DFT results

Within LDA, WSSe (P-3m1) (uniaxially strained by +1% along [11-20]) is found to have a directionally averaged hole effective mass (harmonic mean) of 0.736 m_e.